HfZrO4 [Pc], La on Hf's site next to Ti on Hf's site, polar orthorhombic phase, Hf and Zr in alternate (001) planes, charge 0, spin 1/2, about C1 symmetry, nucleus: Zr with 7 O at 2.03 to 2.29 Å, 2.26 Å from the atom with the most spin by r²SCAN on HSE06 geometries (remark: hardly checked against measurements for such a metal; a lower, rearranged state exists; the isotropic part is numerically unsure by about 3 MHz; the isotropic part lacks core polarization; in a test radical the isotropic part was over 25% off the all-electron value) -> ⁹¹Zr isotropic hyperfine coupling constant 5.83 MHz
monoclinic ZrO₂ [P2₁/c], complex formed by substitutional nitrogen on the oxygen site and substitutional lanthanum on the zirconium site, charge +3, spin 1/2, on the O site with 3 Zr at a mean 2.09 Å, about C1 symmetry, nucleus: Zr with 7 O at 2.04 to 2.44 Å, 3.41 Å from the atom with the most spin by DD-PBE0 on HSE06 geometries (remark: the isotropic part is numerically unsure by about 3 MHz; the isotropic part lacks core polarization) -> ⁹¹Zr isotropic hyperfine coupling constant -7.14 MHz